Computed values

Cs$_2$Te (cesium telluride) (Pnma) / RS-DDH / computed band gap: 3.33 eV [experiment: band gap 3.2 eV (p-type)]
NaAgLiSb (P63mc), -1% biaxial strain in the (0001) plane / PET-OMat-S (machine-learned potential) / lowest Γ-point phonon frequency excluding acoustic modes (imaginary reported as negative): 41.20 cm-1
Ti$_4$C$_2$SbP (P$\bar{6}$m2) / PET-OMAD-S (machine-learned potential) / C$_{44}$: 125.4 GPa / Poisson's ratio (Voigt–Reuss–Hill average): 0.251 / longitudinal wave speed c$_L$ in a polycrystal: 7.183 km/s / transverse sound velocity v$_t$ of the polycrystalline aggregate: 4.142 km/s / θ$_D$ from elastic constants: 577.5 K
CsAcSeTe (R3m), -2.4% uniaxial strain along [0001], other dimensions held / DSH / computed minimum vertical band gap: 3.704 eV
ordered Si$_{1.5}$Ge$_{0.5}$C (Imm2) / hybrid DFT (HSE06) / computed band gap: 0.00 eV
MoGaO$_4$F (P4/nmm) / DFT (r2SCAN) / average electron effective mass: 1.51 m0
PdNa$_2$O$_2$ (Cmc2$_1$) / hybrid DFT (HSE06) (remark: doubtful) / average electron effective mass: 1.25 m0
NbCs$_3$SeTe$_3$ (R3m) / AM05 / average electron effective mass: 1.03 m0